DFT results

Crystal; Symmetry; Functional; Remark; Result
TiNi2Pt; P4/mmm; LAK; doubtful: it includes the strain energy of another functional's geometry; ΔH_f -0.60 eV atom⁻¹
Co3Cu2AgSb6; R-3; PBEsol; -; N(E) within ~0.4 eV of E_F 0.623 states/eV per atom